Formula & System & Theory & Remark & Axial ⁹¹Zr hyperfine coupling b (A∥ = a + 2b) [MHz] \\
\hline
m-ZrO$_2$ & Te atom occupying an O lattice site (TeO), charge +1, spin 1/2, on the O site with 3 Zr at a mean 2.09 Å, about C1 symmetry, nucleus: Zr with 6 O at 2.04 to 2.31 Å and 1 Te at 2.71 Å, 2.71 Å from the atom with the most spin & r²SCAN on HSE06 geometries & this charge is never the stable one; the isotropic part lacks core polarization; in a test radical the isotropic part was over 25% off the all-electron value & -13.7 \\